Rb2TlLuF6 [P21] by DFT-HSE06 -> theoretical energy gap 6.16 eV
Sn3As4 [P-43m] by DFT-HSE06 -> theoretical energy gap 1.09 eV
hexagonal lithium manganese borate by r2SCAN+U -> theoretical energy gap 3.21 eV
SnGeS2 [Pmc21] by GW (G0W0@r2SCAN) -> theoretical energy gap 1.64 eV